Compound	System	Theory	Transition-state Bader charge of the reacting Ru atom [e]	Transition-state Bader charge of the reacting H atom [e]
bare Ru(0001)	reaction Hacac → acac* + H* (by O-H scission; Hacac = acetylacetone (enol)), 1.01 nm² cell	r²SCAN+rVV10	0.17	0.18